At the PET-OMat-S (machine-learned potential) level, V4N2PAs [P-6m2] shows an average volume per atom of 11.5 A^3/atom.
At the PBEsol+DMFT level, MnTe2S6 [C2/m] shows a maximum PM-phase persistent d-shell moment of 3.194 μB and a largest instantaneous d-shell magnetic moment of 3.423 μB.